r²SCAN+rVV10 predicts that Hf(NMe2)4 adsorbed on a free monolayer of MoSe2 (molecularly adsorbed at 0.66 per nm²) has a minimum nonbonded H(ads)···Se(surf) distance of 2.83 Å.